DFT results

crystal & symmetry & system & functional & remark & result \\
\hline
Ba2ScTaO6 & P4/mmm & +1.5% biaxial strain parallel to (110), zero out-of-plane strain & PBE & doubtful & average ε∞ 5.053; isotropically averaged refractive index n(λ → ∞) 2.248 \\
Fe2Co4InSi & R-3m & +3% biaxial strain parallel to (0001), zero out-of-plane strain & PBE & doubtful & density of states within about 0.2 eV of the Fermi energy 0.339 states/eV per atom; spin polarization P close to the Fermi level 12.13 % \\
Mo4SSe7 & P3m1 & - & rev-vdW-DF2 & - & volume per atom 20.1 Å³ per atom \\
Sc2BiAlO6 & R3 & - & SevenNet-l3i5 (machine-learned potential) & - & C44 68.12 GPa; Hill-averaged Poisson ratio 0.291; polycrystalline P-wave velocity 6.308 km/s; speed of sound (shear waves, polycrystal) 3.422 km/s; Debye temperature from elastic wave velocities 498.0 K \\